Simulation summary

r2SCAN on HSE06 geometries run on Si-I, Mn_{Si} center, charge -1, spin 2, about Cs symmetry, nucleus: Si with 4 Si at 2.33 to 2.36 Å, 3.87 Å from the atom with the most spin, mean of 2 alike (remark: may be spin-contaminated; the isotropic part lacks core polarization) finished: isotropic part of the ²⁹Si hyperfine tensor = -5.16 MHz, ²⁹Si anisotropic hyperfine parameter b (with A∥ = a + 2b) = -0.39 MHz
RPBE//r2SCAN+rVV10 run on OH-terminated SiO2(101) (α-cristobalite, single silanols, 4.9 OH nm⁻²), etch step (*O)3TiF + HCl(g) → (*O)2TiClF···*OH (HCl adding across the Ti-O back bond; Ti in place of the reacting Si atom), simulation cell of 1.63 nm² (remark: r2SCAN+rVV10 missed its lab check on barriers) finished: reaction barrier measured from the adsorbed initial state = 0.73 eV, ΔETS vs. isolated reactants = 0.58 eV, backward barrier = 0.44 eV
transition-state theory on rev-vdW-DF2//r2SCAN+rVV10 run on clean Ru(0001), tetrakis(dimethylamido)hafnium adsorbed on a full inhibitor layer of bis(dimethylamino)dimethylsilane (bound by SiMe2(NMe2)2 → SiC6H17N2* + ½ H2; 1.9 per nm²), 1.57 nm² periodic slab, gas held at 10 Pa (remark: not checked against measurements; with estimated vibrations) finished: log10 θ_mol,eq (fractional, non-reactive) at 250 °C = -10.5
PBE0-D3(BJ) run on gaseous ScCl2(OiPr) finished: electric dipole moment = 3.68 D, highest occupied molecular orbital (HOMO) energy = -8.44 eV, calculated energy difference between the LUMO and the HOMO = 6.01 eV, ZPE = 263.6 kJ mol⁻¹, S⦵(298 K) = 441 J/(mol K), calculated harmonic wavenumber of the strongest IR absorption band = 1204 1/cm
ωB97X-D3(BJ) run on gaseous MoSF2, name: difluorosulfidomolybdenum finished: mode 1 harmonic frequency (6 modes sorted low to high) = 120 1/cm, mode 2 harmonic frequency (6 modes sorted low to high) = 148 1/cm, mode 3 harmonic frequency (6 modes sorted low to high) = 172 1/cm, mode 4 harmonic frequency (6 modes sorted low to high) = 599 1/cm, mode 5 harmonic frequency (6 modes sorted low to high) = 672 1/cm, mode 6 harmonic frequency (6 modes sorted low to high) = 677 1/cm
DFT-HSE06 run on InGaZnO4 [P2/m], F_{i} center, no cation disorder, lowest-energy defect geometry at each charge (remark: the same atoms are lower as another defect; the supercell may bias an open shell's anisotropy; not checked against measurements) finished: lowest principal value of the elastic dipole tensor for q = +1, EF = E_VBM (positive = expansive) = 11.5 eV, middle principal elastic dipole moment at charge +1, Fermi level at VBM (sign convention: positive expands the crystal) = 14.4 eV, largest principal value of the elastic dipole tensor in charge state +1 with the Fermi level at the VBM (positive for lattice expansion) = 18.0 eV
DFT-r2SCAN run on Rh [Fm-3m], free-standing 1.06 nm diameter [111] nanowire, 42 atoms per unit cell (remark: magnetic here, unlike the bulk, perhaps spuriously; functionals differ widely on its moments) finished: electronic density of states at the Fermi energy, N(EF) = 1.12 states/(eV atom)
scalar-relativistic LDA run on an isolated pair of neutral Ge and Pt atoms, lowest electronic state found, relative to the separate atoms (remark: not checked against measurements; lacks spin-orbit coupling, which matters here) finished: interaction energy at a separation of 1 Å = 190.7 eV, interaction energy at a separation of 1.1 Å = 117.9 eV, interaction energy at a separation of 1.2 Å = 71.19 eV, interaction energy at a separation of 1.3 Å = 41.65 eV, interaction energy at a separation of 1.4 Å = 23.00 eV, interaction energy at a separation of 1.5 Å = 11.19 eV
CCSD(T)//ωB97X-D3(BJ) run on dissociation of MoOI2 into MoOI and I in the gas phase (remark: not checked against measurements; some of this molecule's thresholds have a large triples correction) finished: BDE(0 K) = 3.09 eV
ωB97M-V//ωB97X-D3(BJ) run on gaseous MoI4, name: molybdenum tetraiodide finished: weight of Mo-centered 4d orbitals in the relaxed anion's excess-electron orbital = 57 %, weight of I-centered 5p orbitals in the relaxed anion's excess-electron orbital = 39 %, RMS radius of the excess-electron orbital in the relaxed anion = 2.1 Å
DFT-HSE06 run on zinc-blende GaAs [F-43m], Mn on Ga's site, in its lowest form at each charge finished: relaxation volume in charge state 0 = 4.2 Å^3, formation energy sensitivity to equibiaxial tensile strain in the (001) plane for the defect with charge 0, ∂E_form/∂ε = -22 meV/%, strain derivative of the defect formation energy for uniaxial stress along [110] (tensile strain positive), charge state 0, minimum over defect orientations = -33 meV/%, rate of change of the formation energy with uniaxial-stress tensile strain along [110], q = 0, highest value over orientations = 12 meV/%
rev-vdW-DF2 run on bond scission of adsorbed MoO(OH)Cl2 that gives MoO2Cl2* and H* on molybdenum (321) (remark: this method missed its lab check) finished: activation energy from the adsorbed reactant = 0.76 eV